Computed values

HSE06 on r2SCAN geometries gives Ni on Ga's site at the P core of the perfect 60° dislocation in GaP (F-43m, cubic) (Burgers vector 1/2⟨110⟩, line along ⟨110⟩, glide plane (111), core structure: glide set, with a 5/7 ring and a single period, one defect per 15.4 Å of line) (remark: the same calculation in r2SCAN missed its lab check in Si; includes the potential of a charged line, which depends on the cell) a binding energy to the dislocation (positive = attractive) at a Fermi level 0.68 eV above the VBM of 1.41 eV and a binding energy to the dislocation (positive = attractive) at a Fermi level 1.51 eV above the VBM of 0.38 eV.
r2SCAN+rVV10 predicts that an O atom (in C3H9O4Si; bonded to O and Si) of the adsorbed product of the step O-SiMe2(OMe)* + O3 → O-SiMe(OMe)(OOOMe)* (earlier: SiMe2(OMe)2 binds at O-H and loses OMe as MeOH) on α-cristobalite SiO<sub>2</sub>(101) with 4.9 Q³ silanols/nm² (0.61 nm⁻² coverage) (remark: the product may have lower forms) has a bond length d(O-O) of 1.45 Å, a bond distance R(O–Si) of 1.68 Å and a height h above the top non-H atom of the adsorbate-free slab of 2.5 Å.
transition-state theory on r2SCAN+rVV10 predicts that the reaction Te-O + NH3 → Te-NH2 + H-O of one molecule with one Te-O bond in TeO<sub>2</sub> (amorphous) (at one 1.84 Å bond picked for a low transition state, with the attacked Te bonded to 4 O, and the leaving O to 1 Te) (remark: not checked against measurements; a learned potential made the glass; the attacked bond doesn't fully break; no tunnelling or back reaction) has a lg A at 900 °C (prefactor A in s⁻¹, incl. ZPVE contribution) of 13.5.
HISS gives Bi on Ge's site next to C on Ge's site in diamond-cubic Ge (Fd-3m) (net spin 1 μB at charge 0 and 0 μB at charge -1) (remark: such values missed their lab check) a vertical photoionization energy for electron emission from charge state -1 of 0.30 eV, a photon energy of vertical emission on hole capture at charge -1, if radiative of 0.76 eV and an E<sub>abs</sub> for hole photoemission to the valence band from q = 0 (vertical) of 1.04 eV.